1. removal of one chlorine atom from an isolated WOCl₄(AsH₃) molecule to leave WOCl₃(AsH₃): ωB97M-V//ωB97X-D3(BJ) (remark: not checked against measurements) bond dissociation energy at 0 K 2.41 eV
2. removal of one hydrogen atom from an isolated SiHFI₂ molecule to leave SiFI₂: B2GP-PLYP-D3(BJ)//ωB97X-D3(BJ) (remark: not checked against measurements) bond dissociation energy at 0 K 3.62 eV
3. removal of one hydrogen atom from an isolated CH₂CN molecule to leave CHCN, parent molecule: cyanomethyl radical: PBE0-D3(BJ)//ωB97X-D3(BJ) (remark: not checked against measurements) bond dissociation energy at 0 K 4.26 eV
4. the gas-phase dissociation SbCl2(OEt) → SbCl2 + OEt: r²SCAN-D4//ωB97X-D3(BJ) (remark: not checked against measurements; a structure keeps a stray imaginary mode) bond dissociation energy at 0 K 2.92 eV
5. gas-phase dissociation Si(NMe2)3(OiPr) → Si(NMe2)2(OiPr) + NMe2: PBE0-D3(BJ)//ωB97X-D3(BJ) (remark: not checked against measurements) bond dissociation energy at 0 K 4.06 eV
6. gas-phase dissociation Ga(CH2SiMe3)Cl2 → GaCl2 + CH2SiMe3: r²SCAN-D4//ωB97X-D3(BJ) (remark: not checked against measurements) bond dissociation energy at 0 K 3.06 eV
7. the gas-phase dissociation MoCp2(OMe)2 → MoCp2(OMe) + OCH3: ωB97M-V//ωB97X-D3(BJ) (remark: not checked against measurements) bond dissociation energy at 0 K 2.26 eV
8. MgCl + SH dissociation channel of the isolated MgCl(SH) molecule: CCSD(T)//ωB97X-D3(BJ) (remark: not checked against measurements) bond dissociation energy at 0 K 3.55 eV
9. the gas-phase dissociation P(OEt) → P + OEt: r²SCAN-D4//ωB97X-D3(BJ) (remark: not checked against measurements; a structure keeps a stray imaginary mode) bond dissociation energy at 0 K 3.19 eV
10. the gas-phase dissociation SiF3(NEt2) → SiF2(NEt2) + F: r²SCAN-D4//ωB97X-D3(BJ) (remark: not checked against measurements) bond dissociation energy at 0 K 6.81 eV
11. the gas-phase dissociation CoCl2 → CoCl + Cl: ωB97M-V//ωB97X-D3(BJ) (remark: not checked against measurements) bond dissociation energy at 0 K 4.16 eV
12. the gas-phase dissociation TeO3 → TeO2 + O: CCSD(T)//ωB97X-D3(BJ) (remark: not checked against measurements) bond dissociation energy at 0 K 1.91 eV
13. gas-phase dissociation Zr(OMe)2 → Zr(OMe) + OCH3: B2GP-PLYP-D3(BJ)//ωB97X-D3(BJ) (remark: not checked against measurements; a ground state's spin is unsure; spin-contaminated) bond dissociation energy at 0 K 4.98 eV
14. gas-phase dissociation InH2Me → InHMe + H: PBE0-D3(BJ)//ωB97X-D3(BJ) (remark: not checked against measurements) bond dissociation energy at 0 K 2.90 eV
15. CF + CH dissociation channel of the isolated C₂HF molecule, parent molecule: fluoroacetylene: PBE0-D3(BJ)//ωB97X-D3(BJ) (remark: not checked against measurements) bond dissociation energy at 0 K 7.64 eV
16. the gas-phase dissociation AgCl(C2H4) → Ag(C2H4) + Cl: ωB97M-V//ωB97X-D3(BJ) (remark: not checked against measurements) bond dissociation energy at 0 K 4.30 eV
17. gas-phase dissociation SiMeF2 → SiMeF + F: r²SCAN-D4//ωB97X-D3(BJ) (remark: not checked against measurements) bond dissociation energy at 0 K 5.47 eV
18. gas-phase dissociation SnMeI3 → SnMeI2 + I: B2GP-PLYP-D3(BJ)//ωB97X-D3(BJ) (remark: not checked against measurements) bond dissociation energy at 0 K 2.58 eV
19. the gas-phase dissociation PtF2 → PtF + F: r²SCAN-D4//ωB97X-D3(BJ) (remark: not checked against measurements) bond dissociation energy at 0 K 5.10 eV
20. removal of one chlorine atom from an isolated MoHCl₃ molecule to leave MoHCl₂: PBE0-D3(BJ)//ωB97X-D3(BJ) (remark: not checked against measurements) bond dissociation energy at 0 K 3.88 eV
21. reaction Bi(SiH₃)(g) → Bi(g) + SiH₃(g): PBE0-D3(BJ)//ωB97X-D3(BJ) (remark: not checked against measurements) bond dissociation energy at 0 K 2.04 eV
22. BH + AsH₃ dissociation channel of the isolated BH(AsH₃) molecule: PBE0-D3(BJ)//ωB97X-D3(BJ) (remark: not checked against measurements; a ground state's spin is unsure; a species has a lower, rearranged form; the neutral has a lower form) bond dissociation energy at 0 K 0.84 eV
23. removal of one hydrogen atom from an isolated BH(NH₃) molecule to leave B(NH₃): r²SCAN-D4//ωB97X-D3(BJ) (remark: not checked against measurements; a ground state's spin is unsure) bond dissociation energy at 0 K 3.69 eV
24. the gas-phase dissociation In(EtCp)Me → In(EtCp) + CH3: PBE0-D3(BJ)//ωB97X-D3(BJ) (remark: not checked against measurements) bond dissociation energy at 0 K 0.27 eV
25. the gas-phase dissociation IrO2I → IrOI + O: r²SCAN-D4//ωB97X-D3(BJ) (remark: not checked against measurements; includes a large, rough spin-orbit shift; a ground state's spin is unsure) bond dissociation energy at 0 K 5.53 eV
26. the gas-phase dissociation SiH(NHtBu)2 → SiH(NHtBu) + NHtBu: PBE0-D3(BJ)//ωB97X-D3(BJ) (remark: not checked against measurements) bond dissociation energy at 0 K 2.53 eV
27. the gas-phase dissociation AlMe(NH2)2 → Al(NH2)2 + CH3: PBE0-D3(BJ)//ωB97X-D3(BJ) (remark: not checked against measurements) bond dissociation energy at 0 K 3.49 eV
28. gas-phase dissociation SeHEt → SeH + C2H5: CCSD(T)//ωB97X-D3(BJ) (remark: not checked against measurements) bond dissociation energy at 0 K 2.62 eV
29. removal of one oxygen atom from an isolated MoO₂H molecule to leave Mo(O)H: ωB97M-V//ωB97X-D3(BJ) (remark: not checked against measurements) bond dissociation energy at 0 K 6.28 eV
30. the gas-phase dissociation ScCl2Br → ScClBr + Cl: B2GP-PLYP-D3(BJ)//ωB97X-D3(BJ) (remark: not checked against measurements) bond dissociation energy at 0 K 5.27 eV
31. GaF₃ + C₂H₄ dissociation channel of the isolated GaF₃(C₂H₄) molecule: r²SCAN-D4//ωB97X-D3(BJ) (remark: not checked against measurements) bond dissociation energy at 0 K 0.77 eV
32. gas-phase dissociation WO2Et2 → WO2Et + C2H5: r²SCAN-D4//ωB97X-D3(BJ) (remark: not checked against measurements) bond dissociation energy at 0 K 3.03 eV